Simulation summary

crystal, case, theory, remark, atomic spin population (Voronoi partitioning) [electrons]
monoclinic hafnium dioxide, "La_Hf–N_O center, charge -1, spin 1/2, on the O site with 4 Hf at a mean 2.20 Å, about C1 symmetry, nucleus: Hf with 6 O at 2.04 to 2.29 Å and 1 N at 2.22 Å, 2.22 Å from the atom with the most spin", r²SCAN on HSE06 geometries, this charge is never the stable one, -0.004